Task: estimate the r2SCAN on r2SCAN+rVV10 geometries result for a surface Zn atom (bonded to 2 O and 2 F, and to Cl of the adsorbate; 2.6 Å below the adsorbate-free surface's top heavy atom) beside reacted TiCl4 (split into Cl3Ti (on F, O and Zn) and Cl (on Zn)) on fluorinated wurtzite ZnO(10-10), with 11.9 F per nm² (coverage 0.75 per nm²) (remark: the surface is metastable, as it has a lower form; other products may be lower).
Answer: Bader charge of Zn (ground state) 1.36 e and Bader charge of Zn (with the core hole, counting its charge) 1.96 e

Q: What does PBEsol on r2SCAN geometries give for tin on the silicon site in nickel disilicide (Fm-3m) (remark: not checked against measurements)?
A: The solution energy (against bulk Sn and bulk Si) is 1.34 eV.